Simulation summary

Ca4Bi3SbO14 (space group C2/m) was studied in SOGGA11, where its mixing energy relative to Ca$_2$Bi$_2$O$_7$ and Ca$_2$Sb$_2$O$_7$ in the Imma structure equals 8.199 meV/atom.